Zn2GeSiN4 (P21)
functional: r²SCAN
Si rms displacement from equilibrium along a, ⟨u_a²⟩^(1/2), at 298 K: 0.052 angstrom
rms displacement u$_{rms}$ of Si along [010] at T = 298 K: 0.052 angstrom
square root of the c-axis mean-square displacement (MSD) of Si at 298 K: 0.053 angstrom
N rms displacement from equilibrium along a, ⟨u_a²⟩^(1/2), at 298 K: 0.062 angstrom
rms displacement u$_{rms}$ of N along [010] at T = 298 K: 0.061 angstrom
square root of the c-axis mean-square displacement (MSD) of N at 298 K: 0.061 angstrom

Li$_{2}$VBr$_{4}$ (Cmmm)
functional: r2SCAN+U
Br rms displacement from equilibrium along a, ⟨u_a²⟩^(1/2), at 298 K: 0.127 angstrom
rms displacement u$_{rms}$ of Br along [010] at T = 298 K: 0.124 angstrom
square root of the c-axis mean-square displacement (MSD) of Br at 298 K: 0.121 angstrom

AuRhS2 (C2/c)
functional: r²SCAN
S rms displacement from equilibrium along a, ⟨u_a²⟩^(1/2), at 298 K: 0.069 angstrom
rms displacement u$_{rms}$ of S along [010] at T = 298 K: 0.072 angstrom
square root of the c-axis mean-square displacement (MSD) of S at 298 K: 0.075 angstrom

SrV$_{6}$O$_{11}$ (Cc)
functional: r2SCAN+U
O rms displacement from equilibrium along a, ⟨u_a²⟩^(1/2), at 298 K: 0.075 angstrom
rms displacement u$_{rms}$ of O along [010] at T = 298 K: 0.076 angstrom
square root of the c-axis mean-square displacement (MSD) of O at 298 K: 0.074 angstrom

tetradymite (Bi2Te2S) (R-3m)
functional: r2SCAN+rVV10
square root of the c-axis mean-square displacement (MSD) of Bi at 298 K: 0.133 angstrom
root-mean-square displacement of bismuth perpendicular to the c axis at 298 K: 0.109 angstrom
square root of the c-axis mean-square displacement (MSD) of Te at 298 K: 0.122 angstrom
root-mean-square displacement of tellurium perpendicular to the c axis at 298 K: 0.104 angstrom
square root of the c-axis mean-square displacement (MSD) of S at 298 K: 0.116 angstrom
root-mean-square displacement of sulfur perpendicular to the c axis at 298 K: 0.112 angstrom

Zr5Sb3S (P63/mcm)
functional: r²SCAN
square root of the c-axis mean-square displacement (MSD) of Zr at 298 K: 0.090 angstrom
root-mean-square displacement of zirconium perpendicular to the c axis at 298 K: 0.071 angstrom
square root of the c-axis mean-square displacement (MSD) of Sb at 298 K: 0.089 angstrom
root-mean-square displacement of antimony perpendicular to the c axis at 298 K: 0.067 angstrom
square root of the c-axis mean-square displacement (MSD) of S at 298 K: 0.073 angstrom
root-mean-square displacement of sulfur perpendicular to the c axis at 298 K: 0.083 angstrom

CaW$_{2}$O$_{6}$ (C2/m)
functional: r2SCAN+U
Ca rms displacement from equilibrium along a, ⟨u_a²⟩^(1/2), at 298 K: 0.092 angstrom
rms displacement u$_{rms}$ of Ca along [010] at T = 298 K: 0.097 angstrom
square root of the c-axis mean-square displacement (MSD) of Ca at 298 K: 0.080 angstrom
W rms displacement from equilibrium along a, ⟨u_a²⟩^(1/2), at 298 K: 0.064 angstrom
rms displacement u$_{rms}$ of W along [010] at T = 298 K: 0.070 angstrom
square root of the c-axis mean-square displacement (MSD) of W at 298 K: 0.084 angstrom

potassium dithiomolybdate (C2/c)
functional: r2SCAN+rVV10
K rms displacement from equilibrium along a, ⟨u_a²⟩^(1/2), at 298 K: 0.163 angstrom
rms displacement u$_{rms}$ of K along [010] at T = 298 K: 0.147 angstrom
square root of the c-axis mean-square displacement (MSD) of K at 298 K: 0.161 angstrom
Mo rms displacement from equilibrium along a, ⟨u_a²⟩^(1/2), at 298 K: 0.136 angstrom
rms displacement u$_{rms}$ of Mo along [010] at T = 298 K: 0.114 angstrom
square root of the c-axis mean-square displacement (MSD) of Mo at 298 K: 0.134 angstrom

FeNbTe$_{3}$ (P2$_{1}$/m)
functional: r2SCAN+rVV10
Te rms displacement from equilibrium along a, ⟨u_a²⟩^(1/2), at 298 K: 0.101 angstrom
rms displacement u$_{rms}$ of Te along [010] at T = 298 K: 0.093 angstrom
square root of the c-axis mean-square displacement (MSD) of Te at 298 K: 0.099 angstrom

MgFeP$_{4}$O$_{12}$ (C2/c)
functional: r2SCAN+U
Mg rms displacement from equilibrium along a, ⟨u_a²⟩^(1/2), at 298 K: 0.083 angstrom
rms displacement u$_{rms}$ of Mg along [010] at T = 298 K: 0.076 angstrom
square root of the c-axis mean-square displacement (MSD) of Mg at 298 K: 0.083 angstrom
Fe rms displacement from equilibrium along a, ⟨u_a²⟩^(1/2), at 298 K: 0.079 angstrom
rms displacement u$_{rms}$ of Fe along [010] at T = 298 K: 0.080 angstrom
square root of the c-axis mean-square displacement (MSD) of Fe at 298 K: 0.075 angstrom

ErBi$_{2}$O$_{4}$Cl (P4/mmm)
functional: r²SCAN
square root of the c-axis mean-square displacement (MSD) of Er at 298 K: 0.086 angstrom
root-mean-square displacement of erbium perpendicular to the c axis at 298 K: 0.069 angstrom
square root of the c-axis mean-square displacement (MSD) of Bi at 298 K: 0.076 angstrom
root-mean-square displacement of bismuth perpendicular to the c axis at 298 K: 0.073 angstrom
square root of the c-axis mean-square displacement (MSD) of O at 298 K: 0.093 angstrom
root-mean-square displacement of oxygen perpendicular to the c axis at 298 K: 0.078 angstrom

Bi$_{4}$VTe$_{7}$ (P-3m1)
functional: r2SCAN+rVV10
square root of the c-axis mean-square displacement (MSD) of Bi at 298 K: 0.133 angstrom
root-mean-square displacement of bismuth perpendicular to the c axis at 298 K: 0.113 angstrom
square root of the c-axis mean-square displacement (MSD) of V at 298 K: 0.113 angstrom
root-mean-square displacement of vanadium perpendicular to the c axis at 298 K: 0.092 angstrom
square root of the c-axis mean-square displacement (MSD) of Te at 298 K: 0.116 angstrom
root-mean-square displacement of tellurium perpendicular to the c axis at 298 K: 0.103 angstrom

Y$_{2}$Ag$_{2}$SeS$_{3}$ (Cm)
functional: r²SCAN
Se rms displacement from equilibrium along a, ⟨u_a²⟩^(1/2), at 298 K: 0.082 angstrom
rms displacement u$_{rms}$ of Se along [010] at T = 298 K: 0.113 angstrom
square root of the c-axis mean-square displacement (MSD) of Se at 298 K: 0.097 angstrom
S rms displacement from equilibrium along a, ⟨u_a²⟩^(1/2), at 298 K: 0.102 angstrom
rms displacement u$_{rms}$ of S along [010] at T = 298 K: 0.095 angstrom
square root of the c-axis mean-square displacement (MSD) of S at 298 K: 0.098 angstrom

Fe$_{3}$OF$_{5}$ (C2/m)
functional: r2SCAN+U
F rms displacement from equilibrium along a, ⟨u_a²⟩^(1/2), at 298 K: 0.105 angstrom
rms displacement u$_{rms}$ of F along [010] at T = 298 K: 0.102 angstrom
square root of the c-axis mean-square displacement (MSD) of F at 298 K: 0.110 angstrom

K(NH3)2NH2 (C2221)
functional: r2SCAN+rVV10
K rms displacement from equilibrium along a, ⟨u_a²⟩^(1/2), at 298 K: 0.160 angstrom
rms displacement u$_{rms}$ of K along [010] at T = 298 K: 0.168 angstrom
square root of the c-axis mean-square displacement (MSD) of K at 298 K: 0.142 angstrom
N rms displacement from equilibrium along a, ⟨u_a²⟩^(1/2), at 298 K: 0.181 angstrom
rms displacement u$_{rms}$ of N along [010] at T = 298 K: 0.170 angstrom
square root of the c-axis mean-square displacement (MSD) of N at 298 K: 0.175 angstrom

SrCaAg$_{2}$P$_{2}$ (P-3m1)
functional: r²SCAN
square root of the c-axis mean-square displacement (MSD) of P at 298 K: 0.127 angstrom
root-mean-square displacement of phosphorus perpendicular to the c axis at 298 K: 0.085 angstrom